We ran r²SCAN+SOC on Mo substituting for Nb (MoNb) (site 3 of 6) in Nb14WPt (Cmmm, #65) (1 in 28) (remark: doubtful: it includes the strain energy of another functional's geometry) and found that its substitution energy is -0.19 eV.

We ran r²SCAN+D3(BJ)+SOC on P substituting for Se (PSe) (site 1 of 3) in Hg5ZnS3Se3 (P3m1, #156) (1 in 9) (remark: doubtful: it includes the strain energy of another functional's geometry) and found that its substitution energy is 1.18 eV.

When HfIrSn (Pnma) is calculated with LDA (remark: doubtful: it includes the strain energy of another functional's geometry), the formation energy is -0.52 eV per atom.

We ran MEAM (force field) on Mn3Fe4 (R3m, #160) (remark: not the ground state; without LO-TO splitting) and found that its highest zone-center phonon frequency is 244 cm⁻¹.

We ran PBEsol on a neutral Ti vacancy in TiVCrMn (F-43m) (32-atom cell) and found that its density of states within about 0.4 eV of the Fermi level is 1.157 states/eV per atom.

We ran r²SCANh on Pb4MgTe2SSe2 (I4mm) and found that its calculated band gap is 1.04 eV.

We ran optPBE-vdW on Cu8Ti2Pt (C2/m, #12) and found that its density of states within about 0.4 eV of the Fermi level is 0.645 states/eV per atom, its spin polarisation near the Fermi level is 3.68 % and its largest spin moment on one atom is 0.301 μB.

When Ge substituting for Si (GeSi) (site 1 of 5) in CoNi4Si10 (C2/m, #12) (1 in 30) is calculated with r²SCAN+SOC, the density of states within about 0.4 eV of the Fermi level is 0.205 states/eV per atom.

When a BaYPt2P2(11-20) slab (P-3m1, #164) (8.2 Å film) is calculated with r²SCAN+D3(BJ)-ATM+SOC, the work function is 3.61 eV.

We ran HSE06 on Ga substituting for Ge (GaGe) in Ca3PdAl3Ge2 (P31m, #157) (1 in 6) and found that its substitution energy is 0.72 eV.

When Ga substituting for Al (5-fold site) in Ti2CoCu3Al2 (Pm) (1 in 8) is calculated with HSE06, the density of states within about 0.4 eV of the Fermi level is 0.427 states/eV per atom.

When Na substituting for Ti (NaTi) in rock salt TiC (1 in 16) is calculated with SevenNet-l3i5 (machine-learned potential), the substitution energy is 7.29 eV.

We ran r2SCAN on Ca2LaCu4Ga2 (C2/m, #12) and found that its shortest distance between two atoms is 2.488 Å.

We ran r2SCAN on a CoNi3(100) slab (Imm2, #44) (7.3 Å film) and found that its surface energy is 2.48 J/m².

When neutral antisite Ge on the Si sublattice (GeSi) in ordered Ge0.2Si0.8O2 (F222, #22) (30-atom cell) is calculated with HSE06, the calculated widest gap near the Fermi level is 6.835 eV and the calculated gap between filled and empty levels is 6.835 eV.

We ran r²SCAN+D3(BJ) on SnGeO3 (Cmcm, #63) and found that its calculated band gap is 0.54 eV.

When LiAlSiGeO6 (P2, #3) is calculated with PBEsol, the mean electron effective mass is 0.52 electron masses.

We ran PET-MAD-S 1.6 (machine-learned potential) on ordered In0.8Ga0.2P0.4As0.6 (C2, #5) and found that its elastic Debye temperature is 272.4 K.

When Pb3ZnSTe2Se (Pm, #6) is calculated with PET-OMAD-S (machine-learned potential), the shear modulus (Hill average) is 12.83 GPa, the Young's modulus (Hill average) is 33.57 GPa, the highest zone-centre vibration of the computed cell is 215.8 cm⁻¹, the energy of mixing from Pb3ZnSTe3 and Pb3ZnSSe3 in the Amm2 structure is 12.43 meV/atom, the Poisson's ratio (Hill average) is 0.308 and the longitudinal speed of sound in a polycrystal is 2.511 km/s.

When corundum-type V2O3 (R-3c) is calculated with r²SCAN+D3(BJ), the density of states within about 0.2 eV of the Fermi level is 0.516 states/eV per atom, the spin polarisation near the Fermi level is 100 % and the largest spin moment on one atom is 1.654 μB. When V2O3 (R-3c) is measured, the ordered moment is 1.2 μB (for V).

When a CaNbB4(11-20) slab (P6/mmm, #191) (9.3 Å film) is calculated with r2SCAN, the calculated band gap is 0.00 eV.

We ran r2SCAN on V2MoFe (Pmma, #51) (remark: doubtful) and found that its calculated band gap is 0.00 eV.

When Be substituting for B (site 1 of 2) in GaAlBP3 (P3m1) (1 in 6) is calculated with HSE06, the calculated widest gap near the Fermi level is 1.499 eV and the calculated gap between filled and empty levels is 0.000 eV.

We ran HSE06 on a MnGa2O4(110) slab (C2/m, #12) (8.6 Å film) (remark: not the ground state) and found that its calculated band gap is 2.21 eV.

We ran HISS on a PdAu2Sn2(001) slab (C2/c, #15) (13.1 Å film) and found that its calculated band gap is 0.00 eV.

We ran PBEsol on Cr substituting for Mn (CrMn) in MnCoO4 (Imma, #74) (1 in 4) and found that its density of states within about 0.4 eV of the Fermi level is 0.724 states/eV per atom, its spin polarisation near the Fermi level is -9.98 %, its net spin moment of the cell is 12.27 μB and its largest spin moment on one atom is 2.480 μB.

We ran PBEsol+DMFT on Sr substituting for Mg (SrMg) in geikielite (MgTiO3) (R-3, #148) (1 in 14) and found that its largest lasting moment of a d shell in the paramagnet is 0.042 μB and its largest instantaneous moment of a d shell is 1.171 μB.

When SrPtH4 (Immm, #71) is calculated with r2SCAN, the formation energy is -0.62 eV per atom.

When Ru substituting for As (RuAs) in InAsS4 (I-4, #82) (1 in 5) is calculated with PET-OMat-S+D3(BJ) (machine-learned potential), the substitution energy is 0.62 eV.

When Fe substituting for Co (FeCo) in Zr2CoNiSb2 (Fdd2, #43) (1 in 4) is calculated with HSE12s, the density of states within about 0.4 eV of the Fermi level is 0.307 states/eV per atom.

We ran r2SCAN on a V5Sb4(110) slab (I4/m, #87) (13.8 Å film) and found that its surface energy is 0.56 J/m².

We ran PBEsol on Na substituting for Hf (NaHf) (site 3 of 3) in Hf5Ti2C7 (P-1, #2) (1 in 10) and found that its substitution energy is 7.26 eV.